Relaxed structures from a DFT study of these cases:
- interstitial Cl in V (Im-3m)
- a neutral V vacancy in V (Im-3m)
- Cl trapped at a vacancy in V (Im-3m)
- Cl migration by the interstitial mechanism in V (Im-3m)

They can include metastable forms, forms that only their symmetry keeps from distorting, and reference structures, such as a clean host or a free molecule. Many lattices were held, and may come from another functional. Learned potentials proposed many of the starting structures, and made any amorphous part.

A supercell (1 Cl and 108 V atoms), relaxed in r2SCAN:
109
Lattice="8.9551 -8.9551 0 0 8.9551 -8.9551 8.9551 0 8.9551" pbc="T T T"
Cl 8.956 0 -7.462
V 7.379 1.575 -7.468
V 4.478 4.478 -7.461
V 1.575 7.379 -7.454
V 5.949 3.006 -5.963
V 3.016 5.939 -5.954
V 8.963 -3.018 -5.922
V 5.944 0.001 -5.928
V 11.972 -0.008 -5.921
V 8.954 3.011 -5.927
V 8.959 -0.005 -5.343
V 4.477 1.474 -4.479
V 1.482 4.468 -4.474
V 4.488 4.468 -4.487
V 7.482 4.479 -4.479
V 4.488 7.474 -4.474
V 7.397 1.559 -4.35
V 7.402 -1.564 -4.35
V 10.528 -1.572 -4.348
V 10.518 1.552 -4.35
V 5.963 -2.982 -2.966
V 2.993 2.985 -3.001
V 5.971 2.986 -2.961
V 11.938 2.994 -2.966
V 3.004 5.953 -2.954
V 5.972 5.965 -3.002
V 8.967 -3.001 -2.929
V 5.965 -0.001 -2.934
V 11.957 -0.01 -2.929
V 8.958 2.992 -2.933
V 8.966 -0.01 -2.792
V 1.553 1.565 -1.618
V 7.391 7.404 -1.619
V 7.473 -4.466 -1.494
V 10.436 -4.479 -1.485
V 4.479 -1.471 -1.489
V 13.436 -1.478 -1.486
V 4.482 1.475 -1.487
V 13.423 1.484 -1.494
V 4.487 4.47 -1.476
V 7.482 4.475 -1.487
V 10.428 4.477 -1.488
V 7.453 -1.511 -1.426
V 10.477 -1.52 -1.421
V 7.451 1.506 -1.427
V 10.468 1.504 -1.426
V 8.948 -5.939 -0.046
V 5.974 -2.975 0.016
V 8.961 -3.002 0.024
V 11.943 -2.987 0.022
V 3.013 -0.001 -0.04
V 5.957 0.002 0.024
V 8.96 -0.004 0.029
V 11.957 -0.005 0.024
V 14.895 0.008 -0.047
V 3.008 3.005 -0.007
V 5.978 2.979 0.016
V 8.954 2.999 0.024
V 11.932 2.982 0.016
V 5.951 5.947 -0.007
V 8.957 5.943 -0.04
V 10.529 -7.384 1.495
V 7.468 -4.483 1.49
V 10.442 -4.489 1.492
V 13.432 -4.477 1.494
V 16.338 -1.574 1.493
V 4.473 -1.487 1.497
V 7.455 -1.501 1.493
V 10.46 -1.505 1.497
V 13.443 -1.487 1.491
V 4.468 1.487 1.496
V 7.451 1.504 1.49
V 10.456 1.5 1.494
V 13.438 1.487 1.49
V 7.468 4.487 1.496
V 10.442 4.482 1.498
V 11.959 -5.947 2.995
V 5.978 -2.981 2.971
V 8.956 -3 2.963
V 11.933 -2.978 2.971
V 14.901 -3.005 2.994
V 5.954 0.006 2.963
V 8.952 0.003 2.958
V 11.954 -0.001 2.963
V 5.967 2.987 2.966
V 8.949 3.001 2.964
V 11.936 2.976 2.972
V 7.443 -1.503 4.413
V 10.46 -1.505 4.414
V 7.434 1.522 4.409
V 10.459 1.512 4.413
V 13.43 -7.473 4.473
V 10.428 -4.474 4.474
V 13.423 -4.468 4.463
V 16.429 -4.475 4.473
V 13.43 -1.472 4.474
V 8.946 0.011 5.778
V 14.907 -5.95 5.941
V 8.953 -2.99 5.921
V 11.94 -2.983 5.948
V 5.954 0.014 5.916
V 11.947 0.005 5.921
V 8.943 3.003 5.916
V 16.339 -7.382 7.336
V 10.515 -1.558 7.337
V 13.423 -4.466 7.475
V 8.952 0.003 8.329
V 14.895 -5.938 8.941
V 11.961 -3.005 8.951

A supercell (1 Cl and 107 V atoms), relaxed in r2SCAN:
108
Lattice="8.9551 -8.9551 0 0 8.9551 -8.9551 8.9551 0 8.9551" pbc="T T T"
V 4.473 4.493 -7.465
V 1.5 7.461 -7.488
V 7.395 1.565 -7.397
V 2.973 2.998 -5.954
V 2.989 5.981 -5.977
V 8.968 0.029 -5.928
V 5.957 3.013 -5.939
V 7.462 -1.494 -4.527
V 10.441 -1.492 -4.504
V 4.47 1.491 -4.455
V 7.465 1.483 -4.467
V 1.486 4.475 -4.472
V 4.475 4.474 -4.468
V 7.472 4.475 -4.477
V 4.473 7.473 -4.488
V 10.462 1.498 -4.44
V 8.944 -3.014 -3.014
V 5.963 -0.02 -2.996
V 8.947 -0.031 -2.998
V 11.931 -0.017 -2.979
V 2.985 2.967 -2.962
V 5.967 2.95 -2.959
V 8.956 2.955 -2.965
V 5.957 5.94 -3.005
V 2.965 5.952 -2.99
V 8.948 5.959 -2.997
V 5.98 8.945 -2.98
V 11.946 2.974 -2.948
V 7.431 7.395 -1.566
V 7.458 -4.521 -1.501
V 10.437 -4.513 -1.486
V 4.458 -1.511 -1.513
V 7.453 -1.522 -1.526
V 10.424 -1.52 -1.515
V 13.409 -1.522 -1.52
V 1.487 1.457 -1.486
V 4.468 1.47 -1.472
V 7.46 1.453 -1.494
V 10.441 1.468 -1.489
V 13.432 1.484 -1.485
V 7.445 4.434 -1.509
V 4.47 4.454 -1.47
V 10.454 4.459 -1.499
V 11.964 -5.962 0.034
V 8.96 -5.931 0.029
V 5.961 -2.995 -0.027
V 8.943 -3 -0.031
V 11.928 -2.984 -0.011
V 3.063 -0.001 0.008
V 5.971 -0.018 -0.014
V 8.948 -0.015 -0.015
V 11.919 -0.007 -0.009
V 14.802 -0.015 -0.022
V 5.984 2.968 0.015
V 8.956 2.96 0.001
V 11.933 2.983 0.019
V 14.928 2.962 0.012
V 8.942 5.837 -0.04
V 5.987 5.98 -0.014
V 11.904 5.988 -0.002
Cl 9.083 -8.592 0.37
V 16.43 -1.475 1.402
V 7.461 -4.469 1.483
V 10.459 -4.445 1.499
V 13.456 -4.446 1.494
V 4.469 -1.482 1.478
V 7.456 -1.499 1.455
V 10.437 -1.487 1.464
V 13.431 -1.476 1.476
V 4.516 1.516 1.523
V 7.468 1.489 1.489
V 10.446 1.496 1.496
V 13.414 1.519 1.514
V 7.465 4.487 1.49
V 10.457 4.489 1.501
V 10.571 -7.34 1.623
V 14.932 -2.959 2.95
V 8.962 6.006 2.927
V 11.966 -8.934 3.002
V 8.967 -5.916 3.041
V 11.989 -5.912 3.044
V 5.966 -2.97 2.955
V 8.954 -2.966 2.955
V 11.944 -2.94 2.967
V 5.981 0.009 2.974
V 8.95 0.001 2.959
V 11.931 0.024 2.979
V 14.928 0.024 2.957
V 6.006 3.001 2.997
V 8.964 2.991 2.989
V 7.439 -1.512 4.438
V 13.452 -7.463 4.503
V 10.446 -4.458 4.495
V 13.443 -4.459 4.483
V 16.431 -4.477 4.467
V 10.449 -1.494 4.453
V 13.428 -1.467 4.457
V 7.46 1.494 4.485
V 10.451 1.501 4.489
V 8.934 -0.039 5.835
V 14.921 -2.997 5.946
V 14.928 -5.992 5.981
V 11.924 -2.985 5.959
V 11.896 -0.004 5.993
V 8.954 2.927 6.006
V 10.393 -1.528 7.43
V 16.417 -7.542 7.47
V 13.427 -4.486 7.476

A supercell (1 Cl and 107 V atoms), relaxed in r2SCAN:
108
Lattice="8.9551 -8.9551 0 0 8.9551 -8.9551 8.9551 0 8.9551" pbc="T T T"
V 2.992 5.964 -8.934
V 7.448 1.503 -7.452
V 4.498 4.456 -7.473
V 1.575 7.374 -7.376
V 6.026 0.007 -5.993
V 8.948 2.927 -6.002
V 5.971 2.984 -5.98
V 0.019 5.96 -5.958
V 2.992 8.935 -5.963
V 3.027 5.928 -5.927
V 8.992 -0.038 -5.831
V 7.47 -1.486 -4.469
V 4.476 1.489 -4.482
V 7.453 1.505 -4.482
V 10.442 1.485 -4.479
V 1.483 4.461 -4.46
V 4.49 4.469 -4.466
V 7.468 4.483 -4.479
V 4.501 7.476 -4.452
V 10.483 -1.524 -4.422
V 8.957 -2.966 -2.961
V 5.955 -2.926 -2.993
V 5.973 0.027 -2.981
V 8.961 -0.002 -2.953
V 11.928 0.004 -2.964
V 2.978 2.992 -2.99
V 5.971 2.991 -2.986
V 8.932 2.987 -2.986
V 11.884 3.002 -3.003
V 5.973 5.985 -2.978
V 11.949 -2.983 -2.938
V 2.962 0.012 -2.932
V 8.95 6.004 -2.926
V 10.436 -4.487 -1.481
V 7.435 -4.423 -1.518
V 4.48 -1.483 -1.48
V 7.477 -1.481 -1.473
V 13.452 -1.474 -1.474
V 1.512 1.52 -1.519
V 4.476 1.508 -1.504
V 7.462 1.495 -1.492
V 10.438 1.481 -1.48
V 13.381 1.525 -1.521
V 4.477 4.486 -1.487
V 7.453 4.487 -1.501
V 10.441 4.478 -1.487
V 7.457 7.463 -1.493
V 10.465 -1.505 -1.444
V 8.931 -5.928 -0.029
V 5.991 -2.971 0.007
V 8.976 -3 0.024
V 11.961 -3.002 0.024
V 3.123 -0.034 0.035
V 6.001 -0.005 0.01
V 8.971 -0.014 0.018
V 11.955 -0.02 0.023
V 14.879 0.025 -0.018
V 2.96 2.934 -0.011
V 5.972 2.985 -0.023
V 8.96 2.955 0.004
V 11.926 2.966 -0.002
V 8.992 5.833 0.039
V 6.027 6 -0.002
V 10.432 -7.592 1.473
V 7.476 -4.495 1.481
V 10.451 -4.525 1.493
V 13.438 -4.485 1.466
V 4.531 -1.527 1.531
V 7.508 -1.51 1.515
V 10.477 -1.524 1.526
V 13.478 -1.498 1.503
V 16.539 -1.488 1.491
V 10.464 1.447 1.507
V 4.479 1.483 1.485
V 7.476 1.477 1.484
V 13.449 1.478 1.48
V 10.481 4.424 1.525
V 7.469 4.473 1.488
V 5.953 2.997 2.929
V 11.918 -6.002 2.959
V 6.016 -2.991 2.997
V 8.978 -3.006 3.008
V 11.952 -2.998 2.999
V 14.955 -2.965 2.969
V 5.991 -0.002 2.976
V 8.976 -0.022 3.003
V 11.96 -0.023 3.006
V 11.947 2.941 2.986
V 8.956 2.963 2.968
V 13.395 -7.45 4.439
V 13.399 -4.443 4.446
V 16.405 -4.438 4.441
V 7.435 1.522 4.427
V 10.421 -4.482 4.481
V 7.478 -1.477 4.501
V 10.453 -1.494 4.526
V 13.439 -1.463 4.488
V 10.437 1.482 4.489
V 14.884 -8.909 5.932
V 14.844 -5.885 5.889
V 17.871 -5.918 5.92
V 8.935 0.031 5.928
V 11.918 -2.959 6.003
V 16.272 -7.312 7.316
V 13.393 -4.436 7.452
V 10.437 -1.477 7.589
Cl 17.62 -8.615 8.632
V 14.881 -5.926 8.914
